Calculated properties

Crystal  Case  Theory  Remark  Change in vacuum level on adsorption (after minus before) [eV]
hydroxylated monoclinic HfO2(-111), with 2.3 terminal OH and 2.3 bridging OH per nm²  intact adsorbed MoOCl4, coverage 0.76 per nm²  r²SCAN on r²SCAN+rVV10 geometries  partly dissociated, with a bond stretched by over 18%; a bond of the surface opens  0.60